Calculated properties

SiO2 (amorphous, surface OH: 4.1 nm⁻²), band of the Si-O stretch of OH bonded to Si (the higher in wavenumber of 2 such; 2 modes per cell) at the reacting site before the step O-H* + O-Hf(C5H5)(NMe2)2* → (O)2Hf(C5H5)(NMe2)* + HNMe2 (earlier: HfCp(NMe2)3 binds at O-H and loses NMe2 as HNMe2), A_cell = 1.5 nm² / r2SCAN+rVV10 (remark: such values missed their lab check in r2SCAN+rVV10; one small patch, and a learned potential made the glass) / harmonic frequency ω of the band's lowest-frequency mode: 982 cm-1 / ω_harm (highest mode of the band): 1008 cm-1 / harmonic vibrational frequency for an electric field normal to the surface: 1008 cm-1 / harmonic vibrational frequency (E ∥ surface): 990 cm-1
β-Si3N4(10-10) with 4.5 NH2 and 4.5 NH per nm², band of the rock of NH2 bonded to Si (the lower in wavenumber of 2 such; 2 modes per cell) at the reacting site after the step N-H* + HfCl4 → N-HfCl3* + HCl, 1.3 nm² cell / r2SCAN+rVV10 (remark: such values missed their lab check in r2SCAN+rVV10; the product may have lower forms; less sure, as it couples to atoms that were held) / harmonic frequency ω of the band's lowest-frequency mode: 842 cm-1 / ω_harm (highest mode of the band): 874 cm-1